First-principles data

| compound | system | theory | remark | result |
|---|---|---|---|---|
| Sn-substituted rutile TiO$_{2}$ (1 Sn_Ti per 8-f.u. cell) | (110) film coherently strained to RuO$_{2}$, space group Cm, axes of the ideal rutile cell with a ≤ b | PBEsol | not checked against measurements | lattice constant a 4.528 Å; b-axis lattice constant 4.528 Å; cell parameter along the c axis 3.094 Å; formula-unit volume 31.70 Å3; largest departure of a unit-cell angle from 90° 1.3 deg |
| HfO$_{2}$:(Gd,Ta) in the polar Pca2₁ phase, on 6.25% and 6.25% of cation sites respectively | no applied stress, one SQS realization with cell contents Hf$_{28}$Gd$_{2}$Ta$_{2}$O$_{64}$ | r2SCAN+rVV10 | not checked against measurements | a 5.244 Å; b lattice parameter 5.037 Å; unit-cell edge c 5.060 Å |
| (Mg, Hf)-codoped w-AlN with Mg on 16.7% and Hf on 16.7% of cation sites | (0001) film, -3% biaxial strain, one Al$_{32}$Mg$_{8}$Hf$_{8}$N$_{48}$ SQS | PBEsol | not checked against measurements | a 3.146 Å; unit-cell edge c 5.184 Å |
| wurtzite GaN with Zn on 12.5% of the cation sites and Hf on 12.5% of the cation sites | stress-free, one quasi-random Ga36Zn6Hf6N48 cell | HSE06 | not checked against measurements | a 3.253 Å; unit-cell edge c 5.206 Å |